Computed values

At the HSE level, In2AlN2Sb (space group P3m1) (remark: doubtful) shows a near-Fermi-level density of states (DOS, window half-width ≈ 0.2 eV) of 0.153 states/eV per atom.

At the r²SCAN level, AgCu2Al (space group I-4m2, No. 119) shows a basal-plane ρλ of 7.780 10⁻¹⁶ Ω m² and a product of resistivity and electron mean free path along the c direction of 8.791 10⁻¹⁶ Ω m².

According to GGA-PBEsol, Na2La2SeS3 (space group Cm, No. 8) (remark: doubtful) has a me* of 0.63 m₀.

According to HSE, NbCo2Cu (space group Fm-3m) (remark: doubtful: a missing or small moment may come from starting with too little spin, or none) has an E_form of 0.25 eV/atom.

At the GGA-PBEsol level, TiMoSi2 (space group Immm) shows a bulk modulus B0 of 177 GPa.

According to HSE, Ba2LaTaO6 (space group R-3, No. 148) (+2.4% uniaxial deformation along [1-100]) (remark: without LO-TO splitting) has a highest optical phonon frequency at Γ of 785 cm-1.

According to GGA-PBEsol, Cu2YGaS4 (space group I-4, No. 82) has a total (electronic + ionic) dielectric constant of 11.2.

According to r²SCAN, Al2GaB2P5 (space group Cm, No. 8) (+4.5% strain along [010], no Poisson relaxation) has a wavenumber of the lowest-lying optical phonon at the Brillouin zone centre (negative if imaginary) of 113.7 cm-1.